Computed values

With B3LYP-D4/C-PCM, we obtain for the intermediate in the aqueous cleavage of the Ge-Ge bond of Ge(GeH3)3-GeH3 (a cluster model of germanium) by HF with H3O⁺ (3 further explicit waters, etchant at 1 mol/L, its parts already together, dissociative path; at this point: with the bond broken and nothing in its place) a Ge-Ge distance (bond to the leaving group) of 3.205 Å.
With B3LYP-D4/C-PCM, we obtain for the intermediate in the aqueous cleavage of the Ge-Ge bond of Ge(GeH3)(OH)2-GeH3 (a cluster model of germanium) by water (2 further explicit waters, in pure water, direct path with no adduct; at this point: with the bond broken and a new group on the center) a Ge-Ge distance (bond to the leaving group) of 4.893 Å.
Calculations on the second transition state in the aqueous cleavage of the Ge-Ge bond of Ge(OH)F2-GeH3 (a cluster model of germanium) by F⁻ (3 further explicit waters, etchant at 1 mol/L, associative path; at this point: Ge-Ge breaks) with B3LYP-D4/C-PCM yield a Ge-Ge distance (bond to the leaving group) of 3.572 Å and a magnitude of the imaginary frequency of 93 cm-1.
Calculations on the first transition state in the aqueous cleavage of the Ge-Ge bond of Ge(GeH3)(OH)2-GeH3 (a cluster model of germanium) by F⁻ (6 further explicit waters, etchant at 1 mol/L, associative path; at this point: Ge-F forms) with B3LYP-D4/C-PCM yield a Ge-Ge distance (bond to the leaving group) of 2.444 Å, a magnitude of the imaginary frequency of 62 cm-1, a Ge-F distance (forming bond) of 2.517 Å and an angle between the forming bond and the bond to the leaving group of 86 degrees.
With B3LYP-D4/C-PCM, we obtain for the third transition state in the aqueous cleavage of the Ge-Ge bond of Ge(GeH3)2(OH)-GeH3 (a cluster model of germanium) by NH2O⁻ (3 further explicit waters, etchant at 1 mol/L, associative path; at this point: H transfer) a Ge-Ge distance (bond to the leaving group) of 4.183 Å and a magnitude of the imaginary frequency of 1368 cm-1.
With B3LYP-D4/C-PCM, we obtain for the second transition state in the aqueous oxidation of the Ge-Ge bond of Ge(OH)2F-GeH3 (a cluster model of germanium) by peracetic acid (3 further explicit waters, etchant at 1 mol/L, multistep oxidation; at this point: Ge-O forms) a Ge-Ge distance (bond to the leaving group) of 2.439 Å, a magnitude of the imaginary frequency of 66 cm-1, a Ge-O distance (forming bond) of 2.648 Å and an angle between the forming bond and the bond to the leaving group of 167 degrees.
With B3LYP-D4/C-PCM, we obtain for the second transition state in the aqueous cleavage of the Ge-Ge bond of GeH(GeH3)(OH)-GeH3 (a cluster model of germanium) by OH⁻ with N(CH3)4⁺ (3 further explicit waters, etchant at 1 mol/L, its parts already together, associative path; at this point: Ge-Ge breaks) (remark: the vibrations don't confirm a saddle) a Ge-Ge distance (bond to the leaving group) of 3.628 Å and a magnitude of the imaginary frequency of 28 cm-1.
With B3LYP-D4/C-PCM, we obtain for the fifth transition state in the aqueous cleavage of the Ge-Ge bond of Ge(OH)3-GeH3 (a cluster model of germanium) by water (helped by H3PO4) (3 further explicit waters, etchant at 1 mol/L, associative path; at this point: 2 H transfers) a Ge-Ge distance (bond to the leaving group) of 4.885 Å and a magnitude of the imaginary frequency of 616 cm-1.